Simulation summary

Cr + Kr system (two neutral atoms in free space), lowest-energy spin-unrestricted solution found / scalar-relativistic r²SCAN / number of unpaired electrons (nα − nβ) at r = 2.2 Å: 6 / number of unpaired electrons (nα − nβ) at r = 2.4 Å: 6 / number of unpaired electrons (nα − nβ) at r = 2.6 Å: 6 / number of unpaired electrons (nα − nβ) at r = 2.8 Å: 6 / number of unpaired electrons (nα − nβ) at r = 3 Å: 6
H + Sr system (two neutral atoms in free space), lowest-energy spin-unrestricted solution found / scalar-relativistic r²SCAN / number of unpaired electrons (nα − nβ) at r = 0.1 Å: 1 / number of unpaired electrons (nα − nβ) at r = 0.125 Å: 1 / number of unpaired electrons (nα − nβ) at r = 0.15 Å: 1 / number of unpaired electrons (nα − nβ) at r = 0.2 Å: 1 / number of unpaired electrons (nα − nβ) at r = 0.25 Å: 1 / number of unpaired electrons (nα − nβ) at r = 0.3 Å: 1